{"formula": "KMgHg6 intermetallic", "sg": "P4/mmm", "xc": "r2SCAN", "ρ_calc [g/cm³]": 9.48, "energy above the convex hull of competing phases [meV atom⁻¹]": 62, "atomization energy per atom [eV atom⁻¹]": 0.81, "DOS(EF) [per eV per atom]": 0.41}